DFT results

[HISS] V_O + N near the interface of a-HfO2 on a-SiO2 (model 2), at a depth of 0.3 Å in amorphous HfO2 from interface 1 (remark: one site in one model; a metastable level in HSE06; a nearby site is lower; a lower state of another sort isn't counted; the same calculation in HSE06 missed its lab check): E(+3/+2) − EV, with EV of amorphous HfO2 = 1.50 eV